First-principles data

[HISS] SrCa₂Au₃ (110) surface (space group P4/mmm, tetragonal), 12.9 Å thick layer: density of electronic states g(E) within roughly 0.2 eV on either side of the Fermi level = 0.605 states/eV per atom
[r2SCAN+SOC] MgLa₃Al₂ (110) surface (space group P4/mmm, tetragonal), 7.9 Å thick layer: surface energy per unit area = 0.9 J/m²
[r2SCAN+rVV10] TiPd₆In (space group P4/mmm, tetragonal), Mn_Ti center, 1 of 4 replaced: density of electronic states g(E) within roughly 0.4 eV on either side of the Fermi level = 0.594 states/eV per atom, DOS spin polarization near E_F = 2.33 %, total spin magnetic moment of the cell = 4.533 μ_B, maximum local spin moment = 4.276 μ_B
[vdW-DF3-opt2] La₄GeSb, slab cut parallel to the (001) plane, ca. 9 Å thick, in the ordered crystal's own setting, outermost Sb sites occupied by As: work function Φ = 3.5 eV
[SevenNet-l3i5 (machine-learned potential)] In2Ga5As6Sb (space group R3m), neutral O interstitial, 42-atom cell, from the pure elements (remark: doubtful): E_f = -0.8 eV
[DD-r2SCANH] Cd₃ZnSe₄ (space group Pm, monoclinic), neutral v_Se center (site 1 of 4), 32 atoms/cell: computed largest energy gap near the Fermi level = 2.694 eV, computed highest occupied to lowest unoccupied eigenvalue gap = 2.694 eV
[HSE] BaSrSeTe (11-20) surface (space group R3m, rhombohedral), 9.3 Å thick layer: E_vac − E_VBM = 4.6 eV
[vdW-DF-cx] Ga₂AlP₃ (010) surface (space group Cc, monoclinic), 5.8 Å thick layer: E_vac − E_VBM = 5.6 eV
[SG4] TiTa₂Nb₂ (100) surface (space group C2/m, monoclinic), 13.4 Å thick layer: density of electronic states g(E) within roughly 0.2 eV on either side of the Fermi level = 1.370 states/eV per atom
[HSE] Nb₄WMo₅ (110) surface (space group P4/mmm, tetragonal), 4.5 Å thick layer: work function Φ = 4.4 eV
[GGA-PBEsol] CaBe₂P₂ (space group P-3m1, trigonal): volume = 16 Å³/atom
[mBEEF] RaPtBr₅Cl (space group Cm, monoclinic): volume = 34 Å³/atom
[r2SCAN+SOC] HfNb₂MoC₄ (010) surface (space group C2/m, monoclinic), 7.9 Å thick layer (remark: doubtful: it includes the strain energy of another functional's geometry): surface energy per unit area = 3.1 J/m²
[r²SCAN] CaCu5-type SrPt₅, Al_Pt center (6-fold site), 1 of 30 replaced: density of electronic states g(E) within roughly 0.4 eV on either side of the Fermi level = 0.635 states/eV per atom
[DFT-LDA] Rb₂ZrCl₄Br₂ (010) surface (space group C2/m, monoclinic), 10.9 Å thick layer: electron affinity χ = 4.0 eV
[DFT-LDA] La2NiGa6 (space group Fm-3m), (110) surface, 6.2 Å film: work function Φ = 4.0 eV